Calculated properties

formula, space group, theory, formation energy [eV/atom]
RbN, C2/m, r2SCAN+rVV10, -0.17
LiBa2Ti5O13, Cm, r2SCAN+U, -3.15
MgScAlSe4 (magnesium scandium aluminum selenide), "Imma, no. 74", r²SCAN, -1.46
AgCaLi3SeI4, "P3m1, no. 156", r²SCAN, -1.32